Cs₄PCl (R3̄m, No. 166) by r²SCAN+rVV10 -> hole mass (in the ab plane) 2.0 m_e
K6TlF12 (R-3) by r2SCAN -> hole mass (in the ab plane) 14 m_e, hole mass (along c) 24 m_e
C₁₄H₁₀ClN₃O₃S (P1̄, No. 2) by r²SCAN+rVV10 -> hole mass (at 7° from the normal to the bc plane) 38 m_e
Pb₃Li₁₄Cs₂O₁₄ (Immm, No. 71) by r2SCAN -> hole mass (along a) 1.9 m_e, hole mass (along b) 6.0 m_e, hole mass (along c) 11 m_e